Calculated properties

According to r2SCAN+rVV10, a Pd-for-Pt substitution in TaPt (P4/nmm) (substituted fraction x = 1/16) has an average DOS within approximately ±0.4 eV of the Fermi level of 0.456 states/eV per atom.
According to BEEF-vdW, Nb4Rh4AsP3 (Pm) has an average DOS within approximately ±0.4 eV of the Fermi level of 0.665 states/eV per atom and an enthalpy of mixing ΔH_mix from the Pnma end members NbRhP and NbRhAs of 2.800 meV per atom.
According to hybrid DFT (HSE06), a neutral Ni vacancy in MgScPdNi (F-43m) (32-atom cell) has an average DOS within approximately ±0.4 eV of the Fermi level of 0.488 states/eV per atom.
According to r2SCAN+SOC, BaMg6Ag2 (P4/mmm) has an average DOS within approximately ±0.4 eV of the Fermi level of 0.457 states/eV per atom.
At the r2SCAN+SOC level, a neutral Si vacancy in Ba3Ga4Si2 (C2/m) (27-atom cell) shows an average DOS within approximately ±0.4 eV of the Fermi level of 0.499 states/eV per atom.
According to DFT-PBEsol, Cd substituting for Al in NbRu2Al (Fm-3m) (1 in 8) has an average DOS within approximately ±0.4 eV of the Fermi level of 0.266 states/eV per atom.
At the DFT (r2SCAN) level, a neutral Ni vacancy in IrNiGe2Si2 (R-3m) (24-atom cell) shows an average DOS within approximately ±0.4 eV of the Fermi level of 0.277 states/eV per atom.
According to hybrid DFT (HSE06), Ti2Ni2Sn (P42/mnm) has an average DOS within approximately ±0.4 eV of the Fermi level of 0.345 states/eV per atom.
According to r2SCAN+SOC, a Hf-for-Zr substitution in ZrCu2Ga (P63/mmc) (substituted fraction x = 1/8) has an average DOS within approximately ±0.4 eV of the Fermi level of 0.403 states/eV per atom.
According to revTPSS, a neutral Pd vacancy (12-fold site) in ZrPd5Ga (P4/mmm) (28 atoms per supercell) has an average DOS within approximately ±0.4 eV of the Fermi level of 0.204 states/eV per atom.
According to HSE12s, an In-for-Sn substitution in Cu2HgSnSe2Te2 (C2) (doped with 16.7% indium) has an average DOS within approximately ±0.4 eV of the Fermi level of 0.230 states/eV per atom.
At the r2SCAN+SOC level, the neutral Y self-interstitial in La2YGaN (P4/mmm) (30 atoms per supercell) shows an average DOS within approximately ±0.4 eV of the Fermi level of 0.509 states/eV per atom.
According to DFT (r2SCAN), a Nb-for-Sn substitution in FeZnSnO4 (Imma) (substituted fraction x = 1/4) has an average DOS within approximately ±0.4 eV of the Fermi level of 0.129 states/eV per atom, a spin polarisation near the Fermi level of -93.78 %, a total magnetic moment per cell of 15.03 μ_B and a maximum site-projected spin moment of 3.590 μ_B.
At the DFT-PBEsol level, a neutral Ga-on-Zn antisite defect (next to 4 Mg and 8 Pd) in MgPd4Zn2Ga (P4/mmm) (32 atoms per supercell) shows an average DOS within approximately ±0.4 eV of the Fermi level of 0.309 states/eV per atom.
At the DFT-PBEsol level, Fe6BGe2 (P-62m) shows an average DOS within approximately ±0.4 eV of the Fermi level of 0.675 states/eV per atom, a spin polarisation near the Fermi level of -45.30 % and a maximum site-projected spin moment of 2.264 μ_B.
At the DFT-PBEsol level, a P-for-As substitution (9-fold site) in CaPd6As4 (P-6m2) (substituted fraction x = 1/12) shows an average DOS within approximately ±0.4 eV of the Fermi level of 0.529 states/eV per atom.
At the GFN1-xTB (tight binding) level, a Bi-for-Se substitution (site 4 of 4) in 4H-NbSe2 (substituted fraction x = 1/24) (remark: doubtful: the average over energy may be far from the value at the Fermi level itself, and can even change the other way) shows an average DOS within approximately ±0.4 eV of the Fermi level of 1.055 states/eV per atom.
According to hybrid DFT (HSE06), SrNi3Si2 (P63/mmc) has an average DOS within approximately ±0.4 eV of the Fermi level of 0.326 states/eV per atom.
According to DFT-PBEsol, Rh3Co7 (P-6m2) has an average DOS within approximately ±0.4 eV of the Fermi level of 1.173 states/eV per atom, a spin polarisation near the Fermi level of -15.54 % and a maximum site-projected spin moment of 1.798 μ_B.
According to DFT (r2SCAN), a neutral Y vacancy (site 3 of 3) in Y5PdCu4 (P4/mmm) (40 atoms per supercell) has an average DOS within approximately ±0.4 eV of the Fermi level of 0.645 states/eV per atom.
According to DFT-PBEsol, a Cd-for-Mg substitution in MgAg6Bi (P-6m2) (substituted fraction x = 1/6) has an average DOS within approximately ±0.4 eV of the Fermi level of 0.315 states/eV per atom.
At the hybrid DFT (HSE06) level, a Bi-for-Fe substitution in Co2FeSi (Fm-3m) (doped with 25% bismuth) shows an average DOS within approximately ±0.4 eV of the Fermi level of 0.106 states/eV per atom, a spin polarisation near the Fermi level of 74.79 %, a total magnetic moment per cell of 20.95 μ_B and a maximum site-projected spin moment of 3.252 μ_B.
According to HSEsol, a P-for-C substitution in Ni6Zn2C (P4/mmm) (substituted fraction x = 1/4) has an average DOS within approximately ±0.4 eV of the Fermi level of 0.292 states/eV per atom.
According to r2SCAN+rVV10, a Cr-for-Pt substitution (next to 5 Se and 1 Te) in Pt2Se3Te (C2/m) (substituted fraction x = 1/12) has an average DOS within approximately ±0.4 eV of the Fermi level of 0.197 states/eV per atom, a spin polarisation near the Fermi level of 2.22 %, a total magnetic moment per cell of 2.947 μ_B and a maximum site-projected spin moment of 3.002 μ_B.